Calculated properties

Crystal	System	Theory	Remark	Result
clean Mo(110) surface	Cl atom (bonded to 3 Mo of the surface) of reacted AlMe2Cl (split into C2H6Al (on Mo) and Cl (on Mo)), at a coverage of 0.89/nm²	RPBE ΔSCF on r2SCAN+rVV10 geometries	its lab check passed, but had no case like this; other products may be lower	E_B(Cl 2p3/2) (E_F = 0, calibrated to one experimental line) 199.46 eV
corundum (alumina)	Al vacancy defect, charge -2, spin 1/2, about C1 symmetry, nucleus: Al with 6 O at 1.83 to 1.95 Å, 1.87 Å from the atom with the most spin	r2SCAN on HSE06 geometries	-	aluminum-27 nuclear quadrupole coupling eQV_zz/h -1.51 MHz; ∫(ρ↑ − ρ↓) dV over the atom's Voronoi cell -0.007 electrons
(Mg, Mo)-codoped w-GaN with Mg on 25% and Mo on 8.33% of cation sites	cell and ions relaxed to zero stress, one Ga32Mg12Mo4N48 SQS cell, single ferroelectric domain	r2SCAN	not checked against measurements; the gap is narrow, which makes responses unsure	C11 269 GPa; C12 109 GPa; C13 90 GPa; C33 272 GPa; C44 74 GPa
hydroxylated monoclinic ZrO2(-111), with 4.5 bridging OH per nm²	C atom (in C6H4N3; bonded to H and 2 C; one of 4 alike) of reacted benzotriazole (split into C6H4N3 (on Zr) and H (on O)), coverage 0.75 per nm²	PBEsol ΔSCF on r2SCAN+rVV10 geometries	its lab check passed, but had no case like this; other products may be lower	C 1s core-level binding energy (CLBE, from the surface's pre-adsorption vacuum level, aligned to one measured peak) 289.67 eV